formula  symmetry  method  result
K₂Cu₂HfSe₄  No. 12  r2SCAN  dNN(Cu–Se) 2.44 Å; dNN(Hf–Se) 2.70 Å; dNN(K–Se) 3.25 Å
BaPa₂S₆  No. 162  r2SCAN+rVV10 shifted to the HSE06 gap  index of refraction at 589 nm for light polarized perpendicular to the c-axis 2.66; nc(589 nm) 2.39
Ta₂Ru₃Si₂  No. 160  r2SCAN  m*_DOS (electrons) 0.67 m0; effective conduction band density of states (300 K) 1.4e+19 cm^-3; energy separation to the next conduction band 0.92 eV; effective mass of holes 0.57 m0; density of states effective mass of holes 1.5 m0; effective density of states for holes at T = 300 K 4.7e+19 cm^-3
C₁₂H₈Cl₂O₉Pb₂S₂  No. 2  r2SCAN + SOC  SOC-induced valence-band spin splitting 0.00 meV; α (VB spin splitting) 0.00 eV Å; conduction-band spin splitting 0.00 meV; conduction-band spin-splitting coefficient α 0.00 eV Å
C₂H₁₀BGa  No. 19  r2SCAN+rVV10  conduction-band effective mass 4.20 m0
Ni₂ZnB  No. 12  r2SCAN  interband contribution to ε2 at 0.5 eV 72; interband contribution to ε2 at 0.75 eV 39; interband contribution to ε2 at 1 eV 29; interband contribution to ε2 at 1.25 eV 24; interband contribution to ε2 at 1.5 eV 17; interband contribution to ε2 at 2 eV 15
Sc₆SnAs₂Te₃  No. 12  r2SCAN  wavelength of the reflectance dip 500 nm; reflectivity at the dip wavelength 34 %
BaZnOS  Cmcm  r2SCAN  principal component of the electric field gradient at the sulfur site 7.17 ×10²¹ V/m²; EFG asymmetry (S) 0.98; S quadrupolar coupling constant CQ (absolute value) 12.0 MHz; S NQR frequency ν_NQR (highest line) 6.90 MHz
KVS₃  No. 11  r2SCAN+rVV10  cell volume per atom 24.0 Å^3/atom
Na₂CuHgF₆  No. 14  HSE06  theoretical lowest direct bandgap 4.22 eV; theoretical energy gap including spin-orbit interaction 4.14 eV
La₄NiCu₃  No. 6  r2SCAN  elastic shear modulus 10.0 GPa; Young modulus 28.2 GPa; ν 0.41; mass per unit volume 6.92 g/cm^3; inverse volume compressibility 51.8 GPa; universal anisotropy 1.3
Cs₂Li₂BaI₆  No. 12  r2SCAN+rVV10  E_f -1.64 eV per atom